DFT results

Formula & Space group & Case & Functional & Remark & Result \\
\hline
Sn2Si3Ge5 & C2, #5 & - & PET-OMat-S (machine-learned potential) & - & formation energy 0.05 eV/atom \\
(11-20) ZnMnTe2 surface & R3m, #160 & 4.3 Å thick film & GGA-PBE & not the ground state & magnetic moment 1.25 μB per atom \\
SnHf2S6 & C2/m, #12 & freestanding sheet, N = 2 layers & optB88-vdW & - & electron affinity χ 6.00 eV \\
(110) CdAg2 surface & Immm, #71 & 9.8 Å thick film & optB88-vdW & - & work function 4.46 eV \\